| formula | method | remark | result |
|---|---|---|---|
| CH3NH2* → CH3NH* + H* on Mo(321) | harmonic transition-state theory on r²SCAN+rVV10//rev-vdW-DF2 | the same calculation in rev-vdW-DF2 missed its lab check on barriers | log10 of the forward rate constant in s⁻¹ (200 °C) 7.5; log10 of the forward rate constant in s⁻¹ (300 °C) 8.4; log10 of the forward rate constant in s⁻¹ (400 °C) 9.1; log10 of the backward rate constant in s⁻¹ (300 °C, per site at unit coverages) -4.5; log10 of the reaction probability per collision from the gas (300 °C) 0.0 |
| the reaction TiNCl2* → TiNCl* + Cl* on N/Ti-terminated TiN(100) | harmonic transition-state theory on RPBE//rev-vdW-DF2 | - | log10 of the forward rate constant in s⁻¹ (200 °C) -2.4; log10 of the forward rate constant in s⁻¹ (300 °C) 0.3; log10 of the forward rate constant in s⁻¹ (400 °C) 2.1; log10 of the backward rate constant in s⁻¹ (300 °C, per site at unit coverages) 8.3 |
| the reaction WOCl3* → WOCl2* + Cl* on Si-terminated tetragonal WSi2(112) | harmonic transition-state theory on rev-vdW-DF2 | this method missed its lab check on barriers; the surface itself rearranges | log10 of the forward rate constant in s⁻¹ (200 °C) 12.4; log10 of the forward rate constant in s⁻¹ (300 °C) 12.5; log10 of the forward rate constant in s⁻¹ (400 °C) 12.5 |
| *SiH2N(C(CH3)(NCH3))(CH3) → *SiHN(C(CH3)(NCH3))(CH3) + *H over Ir(111) | harmonic transition-state theory on rev-vdW-DF2 | this method missed its lab check on barriers; the saddle is mainly another motion than the bond's breaking | log10 of the forward rate constant in s⁻¹ (200 °C) 12.8; log10 of the forward rate constant in s⁻¹ (300 °C) 12.8; log10 of the forward rate constant in s⁻¹ (400 °C) 12.8; log10 of the backward rate constant in s⁻¹ (300 °C, per site at unit coverages) 4.7 |